Computed values

a shorted capacitor of wurtzite AlN (0001) between N-ended HfN(111) electrodes (8 cation planes thick, rock-salt HfN strained to fit the film, abrupt single-domain model) was studied in PBEsol on r²SCAN+rVV10 geometries (remark: the same calculation in r2SCAN+rVV10 missed its lab check; includes any change in the interface's bonding), where its electron barrier with polarization pointing away from the electrode minus that with it pointing toward the electrode equals -1.57 eV.

the gas-phase dissociation MoO2MeCl⁺ (rearranged) → MoO2Cl + CH3⁺ was studied in ωB97M-V//ωB97X-D3(BJ) (remark: not checked against measurements), where its ΔE of dissociation at 0 K equals 3.38 eV.